We ran HSE06 on Pt substituting for Pd in Sr2PdNiAs4 (space group Pm) (1 in 4) and found that its substitution energy is -0.06 eV. We ran OFR2 on the point defect Pb_Al in cubic Sc₆Al₂N (space group Fm3̄m) (1/8 substitution) (remark: doubtful: it includes the strain energy of another functional's geometry) and found that its substitution energy is -0.22 eV. When the point defect Si_Sn in orthorhombic calcium orthostannate (space group Pbam) (1/4 substitution) is calculated with r2SCAN, the substitution energy is -1.78 eV. When In substituting for Y (next to 2 B and 4 Se) in Y5BSe4 (space group I4/m) (1 in 15) is calculated with PBEsol, the substitution energy is 3.67 eV. When the point defect W_Bi in rhombohedral YCd₂BiO₆ (space group R3) (1/4 substitution) is calculated with MS1 (remark: doubtful: it includes the strain energy of another functional's geometry), the substitution energy is -4.42 eV. When the point defect Au_Ag in tetragonal AgInGa₂ (space group P4/mmm) (1/8 substitution) is calculated with HSE06, the substitution energy is -0.39 eV. When Bi substituting for Sn (11-fold site) in Sc2Rh3Sn2 (space group R3m) (1 in 8) is calculated with PET-OMat-S (machine-learned potential), the substitution energy is 0.51 eV. We ran r2SCAN on Ca substituting for Sc in Y4ScAs5 (space group I4/m) (1 in 4) and found that its substitution energy is 0.63 eV.